With PBE0-D3(BJ)/SMD//B3LYP-D4, we obtain for the process HF + SiF3(GeH3) → SiF4 + GeH4 in the aqueous phase (1 molar in pure water, molecules treated as undissociated, explicit solvent omitted) (remark: checked against only a few measurements; the continuum hydrates HF too weakly) a Gibbs free energy of reaction at 25 °C of -99.6 kJ/mol.
With PW6B95-D3(BJ)//ωB97X-D3(BJ), we obtain for WCl5 + CH3OH → W(CH3O)Cl4 + HCl (gas-phase protonolysis) (remark: the same calculation in ωB97M-V missed its lab check on activation energies; strong spin-orbit coupling is left out) an activation enthalpy at 298 K relative to the separated reactants on the doublet surface of -7.9 kJ/mol.
Calculations on the reaction Mo(CO)6 → MoC6O6(NH2)* (in which the surface's Si-N bond parts, with what it took from the surface in brackets) at a full inhibitor layer of butylamine (bound by BuNH2 → C4H11N*; 1.7 per nm²) on a-Si3N4 with 4.3 NH2/nm² and 4.3 NH/nm² (1.16 nm² supercell) with rev-vdW-DF2//r2SCAN+rVV10 (remark: not checked against measurements; its edge-sharing tetrahedra may be unusually reactive; one patch of a glass that a learned potential made; the slab has a lower form) yield an energy of the transition state with respect to the separated reactants of 0.61 eV, a transition-state energy relative to the adsorbed state of 1.09 eV, a ΔE_TS = E_TS(with inhibitor) − E_TS(without inhibitor), best site on each surface of -0.42 eV and a reaction energy with the products still adsorbed, referenced to the separated reactants of -0.49 eV.
With r2SCAN+rVV10, we obtain for a free-standing (10-10) film of 8 cation layers cut from α (corundum, R-3c) Al2O3 (indexed on a 4.8 × 4.8 × 13.0 Å cell, bare) (remark: not checked against measurements) a mean bond length of surface oxygen with 2 cation neighbours of 1.76 angstrom, a mean QTAIM charge of surface O with 2 nearest-neighbour cations of -1.63 e, a mean bond length of surface oxygen with 3 cation neighbours of 1.87 angstrom and a mean QTAIM charge of surface O with 3 nearest-neighbour cations of -1.66 e.